| compound | space group | system | theory | formation energy E_f [eV] |
|---|---|---|---|---|
| FeRh3 | No. 221 | neutral V_Fe center, Fe-rich | r²SCAN | 2.38 |
| Tl16La7UCl40 | No. 8 | neutral V_Cl center, Cl-rich | r2SCAN+rVV10 | 4.12 |
| Cu2CdGeTe2Se2 | No. 5 | neutral V_Cd center, Cd-rich | r2SCAN+rVV10 | 1.26 |
| Sc5Bi4Te | No. 87 | neutral V_Te center, Te-rich | r2SCAN+rVV10 | 4.25 |